{"formula": "a-SiO2 with an OH site density of 4.1 sites/nm²", "case": "reaction O-[C5H13O2Si]* + Hf(OtBu)4 → O-Hf(OtBu)3* + [C5H13O2Si]OtBu (Hf(OtBu)4 = tetrakis(tert-butoxo)hafnium) at a full inhibitor layer of trimethoxy(propyl)silane (bound by Si(nPr)(OMe)3 + H* → SiC5H13O2* + CH4O; 2.8 per nm²), less one molecule per cell,, surface cell area 1.45 nm²", "xc": "r2SCAN+rVV10", "remark": "an unconfirmed saddle; one patch of a glass that a learned potential made; the slab has a lower form", "Bader charge of the reacting Si atom at the transition state [e]": 3.15, "Bader charge of the reacting Hf atom at the transition state [e]": 2.69}